Formula; Symmetry; Theory; Result
LaYSb; I4/mmm, tetragonal; r2SCAN+rVV10; volume per atom 31.1 Å³ per atom
SiO2; P-1, triclinic; DFT-r2SCAN; "hole effective mass at 8 degrees from the crystallographic a direction 9.9 m_e; mh at 8° to the (001) plane normal 13 m_e; hole mass mh at 12° off the b-axis 46 m_e"
CaPd5Bi2; I4/mmm, tetragonal; DFT-r2SCAN; ρλ along the worst axis 20.1 ×10⁻¹⁶ Ω m²
HfCo4Ge2; P42/mnm, tetragonal; DFT-r2SCAN; "closest Co–Ge contact distance 2.36 Å; closest Hf–Ge contact distance 2.82 Å"
Mn2Pd7Au2; Imm2, orthorhombic; DFT-r2SCAN; "largest on-site spin moment (sphere-integrated) 4.10 Bohr magnetons; average spin splitting in the highest 1 eV of occupied states 0.025 eV; splitting between spin-up and spin-down bands averaged over the bottom 1 eV of empty states 0.035 eV; maximum spin polarisation of the current 12 %; energy of the lowest competing magnetic order relative to the lowest altermagnetic order 3.4 meV per magnetic atom"
Zr3AuC; Cmcm, orthorhombic; DFT-r2SCAN; "PDOS(EF) of zirconium 4d orbitals per eV per atom of Zr 0.72; PDOS(EF) of gold 5d orbitals per eV per atom of Au 0.11; PDOS(EF) of carbon 2p orbitals per eV per atom of C 0.078"
TiTa2NbC4; P2/m; DFT-r2SCAN; "real permittivity ε′ at 633 nm -2.0; imaginary part of the dielectric constant at a wavelength of 633 nm 8.9"
HfP2Se6; Fdd2, orthorhombic; DFT-HSE06; "theoretical Eg^dir 2.65 eV; theoretical energy gap including spin-orbit interaction 2.55 eV; theoretical lowest direct bandgap including spin-orbit interaction 2.61 eV"